Ta4Cr3Fe in Pmmm
functional: r2SCAN
sizes of spin moments (with spin-orbit coupling, Fe): 0.82 μB
net spin moment (with spin-orbit coupling): 1.49 μB per formula unit